DFT results

Task: estimate the hybrid DFT (HSE06) result for Hg3SeS2 (space group Cc).
Answer: net moment 0.00 μB/atom

Task: estimate the Boltzmann equation in r2SCAN result for BaSrO2 (space group R-3m).
Answer: share of the lattice thermal conductivity that is tunnelling between modes at 300 K by the Boltzmann equation in r2SCAN 5.71 %, ratio of the best direction's lattice thermal conductivity to the worst's at 300 K by the Boltzmann equation in r2SCAN 1.02, lattice thermal conductivity in its worst direction at 300 K by the Boltzmann equation in r2SCAN 3.94 W/(m K), mean width of the phonons, as a share of their frequency, at 300 K by the Boltzmann equation in r2SCAN 4.65 % and mean lattice thermal conductivity in r2SCAN at 300 K 3.96 W/(m K)

Task: estimate the DFT (r2SCAN) result for the (113) surface of NbCuSi2 (space group P4/nmm).
Answer: surface energy 2.10 J/m2

Task: estimate the hybrid DFT (HSE06) result for Sc3SbO7 (space group P21).
Answer: calculated least direct gap 5.68 eV, density 4.83 g/cm³ and energy above competing phases 57 meV/atom